| crystal | space group | system | method | remark | result |
|---|---|---|---|---|---|
| Cu8Al | - | (100)-oriented film, ≈8-Å-thick layer, film plane {110} in the underlying cubic frame, outermost Cu exchanged for Ni | LDA | - | E_vac − E_F 4.76 eV |
| Ta2NbP3 | - | (10-10)-oriented film, ~10 Å slab cut parallel to the {11-20} planes of the hexagonal parent structure | PBEsol | - | density of electronic states g(E) within roughly 0.2 eV on either side of the Fermi level 0.494 states/eV per atom |
| TiRh2Sn | I4/mmm | - | PET-MAD-S 1.6 (machine-learned potential) | - | elastic modulus C44 64.65 GPa; Voigt-Reuss-Hill Poisson ratio ν_VRH 0.328; isotropic aggregate V_P 5.161 km s⁻¹; transverse sound velocity v_t of the polycrystalline aggregate 2.614 km s⁻¹; Θ_D (elastic) 349.4 K |
| Ag8Al3 | C2/m | neutral aluminum on the silver site (AlAg) (site 3 of 4), in the aluminum-rich limit, using a cell of 33 atoms | HSE06 | doubtful: it includes the strain energy of another functional's geometry | formation enthalpy -0.06 eV |
| SrPt2GaAl | I-4m2 | Ir substituting for Pt, 1 in 10 | r2SCAN | - | substitution energy 0.86 eV |
| TiVN | P3m1 | (11-20) slab, 7.2 Å slab | r2SCAN | - | density of electronic states g(E) within roughly 0.2 eV on either side of the Fermi level 0.597 states/eV per atom; electron spin polarization in an energy window around E_F -3.94 %; maximum atom-resolved spin moment 1.139 Bohr magnetons |
| Sc3Pd2In3 | P-62m | (10-10) slab, 19.2 Å slab | PBEsol | - | E_surf 1.59 J m⁻² |
| Sc6Sn2O | Fm-3m | - | r2SCAN | - | unit-cell edge length a 8.948 angstrom; crystal density 4.851 g/cc; mean nearest-neighbour distance 2.430 angstrom; minimum atomic pair distance r_min 2.221 angstrom |
| Ba2CuO3 | Immm | Al substituting for Cu, 1 in 5 | r2SCAN | - | substitution energy -3.86 eV |
| Sc4NiCu2Ga | R-3m | (11-20) surface, 6.8 Å film | r2SCAN+rVV10 | - | E_surf 1.60 J m⁻² |
| Mg5Rh2Pt | Pbam | - | MS-B86bl | - | density of electronic states g(E) within roughly 0.4 eV on either side of the Fermi level 0.396 states/eV per atom |
| Ga3AlAs2Sb2 | C2 | neutral Ga-on-Al antisite, 32-atom cell, from the pure elements | MACE-MPA-0 (machine-learned potential) | - | formation enthalpy 0.15 eV |
| ordered W0.4Mo0.6S2 | Cm | free-standing 2D crystal, N = 2 layers | r2SCAN+D3(BJ) | - | energy of cleavage 0.48 J m⁻² |
| NbIrCo | P63/mmc | (11-20) surface, 8.4 Å film | LDA | doubtful: it includes the strain energy of another functional's geometry | E_surf 2.80 J m⁻² |
| wolframite-type gallium niobate | - | (001) slab, 4.9 Å slab | HISS+SOC | doubtful: it includes the strain energy of another functional's geometry | E_surf 1.23 J m⁻² |
| Ba2In2Bi2P | C2/m | - | PBEsol | - | bulk modulus 34 GPa |